r2SCAN ΔSCF on r2SCAN+rVV10 geometries gives a surface Ni atom (bonded to H and 4 Si; 0.1 Å above the adsorbate-free surface's top heavy atom) beside intact adsorbed SiH3Cl on clean (010) face of orthorhombic NiSi (Pnma, shortest axis b) (adsorbate coverage of 0.89 per nm²) (remark: its lab check passed, but had no case like this; the thin slab distorts; the surface is metastable, as it has a lower form; partly dissociated, with a bond stretched by over 18%; its calibration, in a metal, may not carry over; at best metastable, as a reacted form is lower) a Ni 2p3/2 BE (vs. EF, one-point calibration to experiment) of 852.92 eV. rev-vdW-DF2 predicts that a single boron atom substituted into the copper lattice 1.2 Å beneath the (110) face (relaxed B position: off-site) (remark: this method missed its lab check on pure metals; a whole plane shifted sideways, so it may depend on the slab's size) has a B-on-Cu defect formation energy E_f (chemical potentials: gas-phase BH₃ − 3/2 H₂ for B, elemental solid for Cu) of 0.30 eV. HSE06 on r2SCAN geometries predicts that an O atom (bonded to 3 In and 1 Zn; 3.05 Å from the defect) at an O vacancy (charge 0; the missing O was bonded to 1 In, 1 Ga and 2 Zn; nearest metals Ga at 1.5 Å, Zn at 1.5 Å, In at 2.2 Å, Zn at 2.5 Å and Zn at 3.6 Å) in InGaZnO₄ (amorphous, quench rate = 3 K/ps) (remark: such values missed their lab check; a learned potential made the glass; the sign means little, as η is near 1) has a C_Q(¹⁷O) of -1.51 MHz. LAK + Landauer transport gives interstitial B at the Σ9(221)[11̄0] STGB in CsCl-type RuAl (GB solute coverage = 3.75 atoms nm⁻²) (remark: the same calculation in r2SCAN missed its lab check on pure metals' clean boundaries; may not be converged) a ΔγGB (specific resistance change from the clean GB) of 0.324 fΩ m², an AR of 1.22 fΩ m², a mean electron reflection probability of 62.8 % and a Landauer conductance per unit cross-sectional area of 0.5127 ×10¹⁵ S/m². HSE06 (partly with r2SCAN force constants) + T-matrix and Boltzmann transport gives Se on C's site in C in Fd-3m (neutral) (remark: the same calculation in r2SCAN missed its lab check; from a small supercell, whose images affect the defect strongly; rough, as an atom is too loosely held to be harmonic; rough, as it relaxed to another structure than r2SCAN's; that move may be an artifact of one k-point; rough, as its distortion may be an artifact of one k-point) a κ_lat(300 K) at a defect concentration of 1×10¹⁷ cm⁻³ of 2570 W m⁻¹ K⁻¹, a lattice thermal conductivity (LTC) with 1 × 10^18 defects/cm^3 at room temperature of 2240 W m⁻¹ K⁻¹, a 300 K lattice thermal conductivity at a defect density of 1E19 cm-3 of 1180 W m⁻¹ K⁻¹ and a κL at room temperature with 1 × 10²⁰ defects/cm³ of 269 W m⁻¹ K⁻¹. rev-vdW-DF2//r2SCAN+rVV10 predicts that the reaction SiMe3(NMe2) → SiMe3* + NMe2* (opening one of the surface's Si-O bonds; SiMe3(NMe2) = (dimethylamino)trimethylsilane) on Cl-terminated α-cristobalite SiO₂(101) (4.9 Cl/nm²) (simulation cell cross-section 1.63 nm²) (remark: not checked against measurements) has a reaction energy with the products still adsorbed, referenced to the separated reactants of 2.25 eV. unimolecular rate theory on ωB97M-V//PBE0-D3(BJ) predicts that gaseous CHCCHCHCCH (10 Pa diluted in 100 Pa N₂) (remark: this method missed its lab check on main-group rates; faster routes may be missing) has a log10 of the upper limit to the total single-step unimolecular decomposition rate in s⁻¹ at 100 °C of -42.3, a log10 of the upper limit to the total single-step unimolecular decomposition rate in s⁻¹ at 200 °C of -29.6, a log10 of the upper limit to the total single-step unimolecular decomposition rate in s⁻¹ at 300 °C of -21.3 and a log10 of the upper limit to the total single-step unimolecular decomposition rate in s⁻¹ at 400 °C of -15.5. PBEsol ΔSCF on r2SCAN+rVV10 geometries predicts that a Mo atom (bonded to 6 C) of intact adsorbed Mo(CO)6 on TiN(100) (clean surface) (adsorbate coverage of 0.86 per nm²) (remark: its lab check passed, but had no case like this; its calibration, in a metal, may not carry over; less sure for a transition metal in a compound) has a Mo 3d5/2 BE (vs. EF, one-point calibration to experiment) of 228.61 eV. ωB97M-V/SMD//B3LYP-D4 with no outer waters predicts that [In(C₂H₅O₇P₂)(OH)(H₂O)₃]⁻(aq) (octahedral, singlet, ligand bound by 2 phosphoryl O, protonated at alcohol O and phosphoryl O; ligand, in any protonation state: 1-hydroxyethane-1,1-diphosphonate) has a q_IAO(In) of 1.56 e, an intrinsic atomic orbital charge on the 1-hydroxyethane-1,1-diphosphonate ligand of -2.23 e, an average net charge per water ligand from IAO population analysis of 0.10 e, an IAO partial charge of the OH ligand of -0.62 e and a charge of the most positive hydrogen atom in the intrinsic atomic orbital basis of 0.437 e. ωB97M-V//r2SCAN+rVV10 gives EtI adsorbed on β-Si3N4(0001) with 6.0 F and 6.0 NH per nm² (not dissociated, surface concentration 0.67E14 cm-2) (remark: not checked against measurements) an adsorption energy (negative if bound) of -0.48 eV. ωB97X-D3(BJ) predicts that the gas-phase reaction GeH₄ + HCOOH → GeH₃OCHO + H₂ has an entropy change from separated reactants to the transition state on the singlet potential energy surface at 298 K and 1 bar of -136.2 J/(mol K) and a ΔZPE‡ (singlet, relative to separated reactants) of -4.5 kJ/mol. PBEsol + Boltzmann transport with a constant mean free path gives hexagonal close-packed titanium (r²SCAN geometry) (remark: the same calculation in r2SCAN missed its lab check; the lattice has imaginary phonons at 295 K in one or more functionals) a Hall carrier concentration nH at 295 K (from the magnitude of the mean RH) of 5.68 ×10²² cm⁻³ and a ratio of Hall mobility to mean free path (in nm) at 295 K of 0.957 cm² V⁻¹ s⁻¹.